According to DFT (r2SCAN), an In atom (bonded to 4 O; to 6 O without the defect; 3.55 Å from the defect) at an O vacancy (charge +2; the missing O was bonded to 1 In and 2 Ga; nearest metals Ga at 1.9 Å, Ga at 2.1 Å, In at 2.1 Å, In at 3.3 Å and Ga at 3.5 Å) in amorphous oxide with a metal composition of In:Ga:Zn = 3:2:1 (remark: not checked against measurements; a learned potential made the glass; includes a lasting rearrangement of the glass; without the cell's charged background, about 0.2 eV higher per unit of positive charge; with the core hole its sign may differ) has an initial-state In 1s binding energy relative to the average for indium in the defect-free film of 0.68 eV and an initial-state In 1s core-level binding energy shift relative to the same atom in the defect-free structure of 0.56 eV.

At the hybrid DFT (HSE06) level, the vacancy–Hf complex (V_Al–Hf_Al) in theta-Al2O3 (charge -1, spin 1/2, on the Al site with 4 O at a mean 1.77 Å and the Al site with 6 O at a mean 1.93 Å, about Cs symmetry, nucleus: Al with 6 O at 1.80 to 2.08 Å, part of the defect, 6.32 Å from the atom with the most spin) (remark: the isotropic part lacks core polarization) shows a smallest-magnitude principal component of A(²⁷Al) of -0.10 MHz, a principal ²⁷Al hyperfine coupling of second-largest magnitude of 0.10 MHz and a largest-magnitude principal value of the ²⁷Al hyperfine tensor of -0.12 MHz.

At the DFT (r2SCAN) level, La-site Fe (Fe_La) in hexagonal La2O3 (#164) (M_tot = 4 μ_B at q = -1, M_tot = 3 μ_B at q = -2) (remark: it has rearranged away from the named sites; from an extrapolated curve; such values missed their lab check) shows a relaxation energy in charge state -2, from the equilibrium geometry of charge state -1 of 1.23 eV.

At the r2SCAN+rVV10 level, HfCp(NMe2)3 adsorbed on fluorinated bixbyite In2O3(111), with 3.4 bridging F per nm² (undissociated, 0.56 molecules/nm²) (remark: not checked against measurements; a bond of the surface opens) shows an energy of adsorption, negative when adsorption is favorable of -2.64 eV.

According to r2SCAN+rVV10, a free-standing (010) slab of polar orthorhombic (Pca21) ZrO2 with 6 cation layers (polar axis c, 2×1 cell, bare, doped with 2 N for O and 1 O vacancy per 54 Å² cell, dopants in the middle layers) (remark: not checked against measurements; the k-mesh can miss a band edge) has an IP (average of both sides) of 7.91 eV, an EA (average of both surfaces) of 4.28 eV and a calculated bandgap (counting any surface states) of 3.62 eV.

At the r2SCAN+rVV10 level, a surface Pt atom (bonded to 9 Pt, and to O of the adsorbate; 0.1 Å above the adsorbate-free surface's top heavy atom; one of 3 alike) beside intact adsorbed RuO4 on adsorbate-free Pt (111) facet (coverage 0.94 × 10¹⁴ cm⁻²) shows a shortest Pt–Pt bond length of 2.76 Å, a Pt-Pt bond length (max) of 2.87 Å and a d(Pt–O_ads) of 2.02 Å.

At the hybrid DFT (HSE06) level, the Ta–In complex (Ta_Hf–In_Hf) in monoclinic HfO2 (#14) (most stable geometry for each charge state) (remark: the supercell may bias an open shell's anisotropy; not checked against measurements) shows a (+1/0) charge transition level above the VBM at -1.5% hydrostatic volume change of 0.352 eV, a (+1/0) charge transition level above the VBM at +1.5% hydrostatic volume change of 0.391 eV, a Fermi level above EV at which the stable charge state changes between +1 and 0, with -2% biaxial strain in the (001) plane of 0.417 eV, a Fermi level above EV at which the stable charge state changes between +1 and 0, with +2% biaxial strain in the (001) plane of 0.371 eV, a (+1/0) charge transition level above the VBM at -1% strain under uniaxial stress along [100] of 0.376 eV and a (+1/0) charge transition level above the VBM at +1% strain under uniaxial stress along [100] of 0.358 eV.

According to BEEF-vdW on rescaled rev-vdW-DF2 geometries, Mo(111) with subsurface interstitial F (F coverage 5.8 atoms/nm² (3 per cell), most weakly bound atom at its most stable site 2.15–4.3 Å below the surface, the rest staying adsorbed) (remark: the same calculation in rev-vdW-DF2 missed its lab check on pure metals; reference state: metastable, as a structure with another adatom moved lies lower) has a ΔE vs. F(ads) of 5.50 eV.

At the HSE06 on r2SCAN geometries level, a Ga atom (bonded to 4 O; 3.06 Å from the defect) at interstitial H (charge +1; as a hydroxyl; nearest metals Ga at 2.5 Å, In at 2.7 Å, Zn at 2.7 Å, Zn at 2.7 Å and Zn at 2.9 Å) in amorphous oxide with a metal composition of In:Ga:Zn = 1:1:2 (remark: such values missed their lab check; a learned potential made the glass) shows a ⁷¹Ga NMR quadrupolar coupling parameter C_Q of 27.5 MHz.

At the r2SCAN+rVV10 level, a freestanding (-111)-oriented monoclinic Hf0.5Zr0.5O2 (P21/c) thin film with a thickness of 6 cation layers (Hf and Zr in alternate planes, bare, 1 Be on Hf sites and 1 O vacancy per 44 Å² cell, dopants in the outermost cation layer) (remark: this method missed its lab check) shows a Be segregation energy from the middle of the slab, negative values favourable of -2.192 eV per Be.

According to HSE06 on r2SCAN geometries, an In atom (bonded to 6 O; 3.77 Å from the defect) at an O vacancy with one H 4.0 Å away (charge -1; as H on metal; the missing O was bonded to 1 In, 1 Ga and 1 Zn; the metals nearest to the vacant site are Ga at 1.4 Å, In at 1.7 Å, Zn at 2.2 Å, Zn at 3.3 Å and In at 3.5 Å) in amorphous InGaZnO4 (remark: such values missed their lab check, which had only other elements; a learned potential made the glass; metals trap two of the electrons, and in HSE06 such forms are almost never as stable as charge +1) has an indium-115 quadrupolar coupling C_Q of -276 MHz.

At the hybrid DFT (HSE06) level, an interstitial C defect in the near-interface region of an Al2O3/4H-SiC(0001) stack (1.7 Å deep in a-Al2O3 on C-face 4H-SiC (000-1), interface 2, bonded to 1 Al and 2 O in charge state 0, to 2 Al and 1 O in charge state -4) (remark: one site in one model; shallow levels aren't counted; includes a wider rearrangement of the stack; its rebonding leaves an atom further out short of a bond; involves a charge that breaks a bond of the interface's own; the defect moves or rebonds away from this site) shows a trap charge state in equilibrium with EF at Ev of 4H-SiC of 0.00 e and a thermodynamically stable charge state with the Fermi level at the 4H-SiC CBM of -4 e.